Calculations on an O atom (bonded to C, and to Si of the surface; accepting an H bond from O) of intact adsorbed acetone on amorphous Si2N2O with 1.7 NH2, 3.4 OH and 3.4 NH per nm² (coverage 0.85 per nm²) with r²SCAN on r²SCAN+rVV10 geometries (remark: one small patch, and a learned potential made the glass; the surface is metastable, as it has a lower form) yield a Bader charge on O in the ground state of -1.37 e, a net Bader charge of the core-ionized oxygen atom, core-hole charge included of -0.79 e and a number of electrons gained by the adsorbate on core-hole formation from Bader analysis, which overestimates the charge transfer of 0.26.
With GGA-PBEsol, we obtain for the band of the bend of NH bonded to two Si (the lower in wavenumber of 2 such; 3 modes per cell) at the reacting site before the step N-H* + HfBr4 → N-HfBr3* + HBr on NH₂/NH-terminated β-Si₃N₄(0001) (6.0 NH₂ nm⁻², 6.0 NH nm⁻²) (simulation cell of 1.5 nm²) (remark: not checked against measurements; rough, from few k-points) an absolute IR intensity A per cell (E ∥ surface, both directions summed) of 230 km/mol.
Calculations on Ga_{P} in zinc-blende indium phosphide in #216 (charge +3, spin 1/2, about Cs symmetry, nucleus: Ga with 1 P at 2.67 Å and 3 In at 2.78 to 3.02 Å, part of the defect and with the most spin) with PBEsol on HSE06 geometries (remark: this charge is never the stable one; the isotropic part lacks core polarization) yield a Fermi contact term for ⁶⁹Ga of -118 MHz and a b(⁶⁹Ga) (axial hf term, A∥ = a + 2b) of 70.4 MHz.
Calculations on an N vacancy near the interface of Si3N4 on Si(111) (4.5 Å into the amorphous Si3N4 from interface 1, at a site bonded to 3 Si) with HSE06 (remark: one site in one model) yield a net spin magnetic moment in charge state -1 of 0.00 Bohr magnetons and a closest Si–Si distance across the vacancy at charge -1 of 2.37 Å.
With HSE06, we obtain for a nearest-neighbor Si_{Ga}–Li_{Ga} pair in monoclinic gallium(III) oxide (charge +1, spin 1, on the Ga site with 4 O at a mean 1.84 Å and the Ga site with 4 O at a mean 1.84 Å, about C1 symmetry, nucleus: O with 1 Li at 1.97 Å and 2 Ga at 2.00 to 2.03 Å, with the most spin) a local p-channel spin population (PAW-sphere projection) of 0.729 electrons.
With optB86b-vdW on r²SCAN geometries, we obtain for vacancy-mediated niobium diffusion in zirconium carbide (ZrC) in #225 (substituting for Zr, as a complex with a vacant Zr site) (remark: the same calculation in r2SCAN missed its lab check; a lower path may be missing; may be too low, as another hop didn't converge) an activation energy of diffusion at a fixed vacancy concentration of 5.03 eV.
With PBEsol on r²SCAN geometries, we obtain for interstitial palladium diffusion in titanium (Ti) in #194 (remark: the same calculation in r2SCAN missed its lab check; a lower path may be missing) an E_saddle,max − E_sub of 2.46 eV.
With GGA-PBEsol, we obtain for antipolar orthorhombic Pbca ZrO₂ with a beryllium cation fraction of 3.12% and a compensating oxygen-vacancy concentration of 1.56% of O sites (in-plane cell vectors of the polar phase's (111) plane scaled by +2% biaxial strain, own orientation of lowest energy, one special quasi-random Zr₃₁BeO₆₃ cell) (remark: not checked against measurements) an energy difference from the polar Pca2_1 film, E − E_film(Pca2_1) of 14.4 meV per formula unit.
Calculations on the elementary step CH₂C(O)CHC(C)O* + * → CH₂C(O)CHCO* + C* on Rh(100) with r²SCAN+rVV10//rev-vdW-DF2 (remark: not checked against measurements) yield a reaction energy with each species adsorbed separately of -1.30 eV.
With r²SCAN, we obtain for an In atom (neighbours O at 2.11, 2.16, 2.17, 2.17, 2.22 and 2.35 Å; nearest metal Zn at 2.95 Å; 3.39 Å from the defect) at an O vacancy with one H 2.4 Å away (charge 0; as H on metal; the missing O was bonded to 3 In and 1 Ga; the metals nearest to the vacant site are Ga at 1.6 Å, In at 2.3 Å, In at 2.5 Å, In at 3.6 Å and Ga at 3.8 Å) in amorphous In-Ga-Zn oxide (In:Ga:Zn = 3:1:1) (remark: not checked against measurements; a learned potential made the glass; it may ionize in a larger cell; this method's Ga and In couplings were 30 to 70% too small in two measured radicals; the isotropic part lacks core polarization; this form is never the stable one in HSE06) an isotropic hyperfine parameter a for In-115 of 114 MHz, a smallest-magnitude principal value of the ¹¹⁵In hyperfine tensor of 109 MHz, a second-strongest principal hyperfine coupling to the indium-115 nucleus of 110 MHz and a ¹¹⁵In hyperfine interaction along the principal axis of strongest coupling of 124 MHz.
Calculations on an Al atom (bonded to 3 Cl, and to 3 Cu of the surface) of intact adsorbed Al2Cl6 on clean Cu(111) (surface concentration Γ = 1.14 nm⁻²) with PBEsol ΔSCF on r²SCAN+rVV10 geometries (remark: not checked against measurements; partly dissociated, with a bond stretched by over 18%; at best metastable, as a reacted form is lower) yield a shift in Al 2p3/2 core ionisation energy (binding energy plus adsorbate-free surface work function) relative to aluminum attached to 4 Cl in Al₂Cl₆ gas of -3.45 eV.
Calculations on O on N's site next to Ti on Al's site in wurtzite AlN in P63mc (in its lowest form at each charge) with HSE06 (remark: not checked against measurements) yield a relaxation volume of the defect with charge 0 of 5.4 Å3, a dE_f/dε for biaxial strain in the (001) plane, tension positive, q = 0 of -186 meV/%, a strain sensitivity of the defect formation energy under [100] uniaxial tensile stress, signed minimum over orientations (q = 0) of -75 meV/% and a highest slope of formation energy vs. tensile strain among defect orientations, uniaxial stress along [100], charge 0 of -48 meV/%.